Calculated properties

We ran r²SCAN on HSE06 geometries on Hf on Ge's site next to a vacancy of O in alpha-quartz GeO2 in P3121 (charge +1, spin 1/2, about C1 symmetry, nucleus: Ge with 3 O at 1.77 to 1.78 Å, with the most spin) (remark: this charge is never the stable one) and found that its ⁷³Ge quadrupolar coupling constant is -9.33 MHz and its N↑ − N↓ in the atom's Voronoi cell is 0.600 electrons.
When polar orthorhombic (Pca21) ZrO2 with S on 6.25% of the anion sites (stress-free, Zr32O60S4 cell, uniform polarization reversal with oxygen crossing the cation planes, through Pbcm) is calculated with r²SCAN (remark: not checked against measurements), the switching barrier Eb is 72.1 meV per formula unit, the total energy change on polarization reversal with the dopant configuration frozen is -0.2 meV per formula unit and the ferroelectric polarization Ps along c, half of the total reversal 2P_s is 53.2 μC/cm².
When the band of the antisymmetric deformation of CH3 bonded to N (4 modes per cell) at the reacting site after the step SiMe3(NMe2) → SiMe3* + NMe2* on bare α-quartz SiO2(0001), closed by siloxane bridges (1.4 nm² cell) is calculated with rev-vdW-DF2 (remark: such values missed their lab check in r2SCAN+rVV10; the product may have lower forms), the intensity-weighted average harmonic wavenumber is 1450 cm^-1.
When the etch step (*GeH)(*Si)2Si(OH) + H2O(g) → (*Si)2Si(OH)2 + *GeH2 (H2O breaking the Si-Ge dimer bond) on (100)-oriented Si0.5Ge0.5 with a 2×1 surface whose dimer atoms each carry one H (at the Si that starts bonded to O at 1.66, Si at 2.35, Si at 2.36 and Ge at 2.47 Å, whose 2.47 Å bond breaks, 1.22 nm² cell) is calculated with HSE06-D3(BJ)//r²SCAN+rVV10 (remark: not checked against measurements; one random arrangement of the alloy), the binding energy of the reactant to the surface (negative if bound) is -0.48 eV.
When an isolated Cu adatom on Ta(110) with 25% Sb in the top layer is calculated with r²SCAN+rVV10 (remark: not checked against measurements; the adatom is metastable, as it's lower once it enters or rearranges the surface; probably depends on the cell's size; the added element's arrangement is assumed), the Ea (exchange mechanism, adatom with surface atom) is 0.721 eV.
When an oxygen divacancy in monoclinic HfO2 in P2_1/c (on the O site with 4 Hf neighbours at a mean 2.20 Å and the O site with 4 Hf neighbours at a mean 2.20 Å, net spin 0 μB at charge 0 and 1 μB at charge -1, in a metastable form at charge 0) is calculated with HSE06 (remark: the host also self-traps holes; such values missed their lab check), the emission FWHM at 0 K for hole capture in charge state -1 is 0.44 eV.
We ran HSE06 on Hf on C's site in C in Fd-3m (charge +1, spin 1/2, about Cs symmetry, nucleus: C with 3 C at 1.46 to 1.53 Å and 1 Hf at 1.89 Å, with the most spin, mean of 2 alike) and found that its smallest-magnitude principal component of the carbon-13 HFC tensor is 4.15 MHz, its ¹³C hyperfine tensor eigenvalue with the second-largest absolute value is 4.47 MHz, its ¹³C hyperfine principal value Azz (largest in magnitude) is 105 MHz and its core polarisation term of the ¹³C isotropic HFCC is -39.9 MHz.
When a Ga atom (bonded to 4 O; 2.32 Å from the defect) at an O vacancy (charge +2; the missing O was bonded to 1 In, 1 Ga and 1 Zn; nearest metals In at 2.2 Å, Ga at 2.3 Å, Zn at 2.4 Å, Zn at 3.2 Å and Zn at 3.3 Å) in amorphous mixed oxide of indium, gallium and zinc in the atomic proportions 1:1:2 is calculated with LAK on r²SCAN geometries (remark: such values missed their lab check; a learned potential made the glass), the ⁷¹Ga NMR quadrupolar coupling parameter C_Q is 38.3 MHz.